With PET-MAD-S 1.6 (machine-learned potential), we obtain for TaW2Mo3 [I4/mmm] a shear modulus (Hill average) of 96.87 GPa, a Young's modulus (Hill average) of 252.0 GPa, an elastic constant C11 of 338.7 GPa, an elastic constant C12 of 147.8 GPa, an elastic constant C13 of 145.7 GPa and an elastic constant C33 of 341.0 GPa.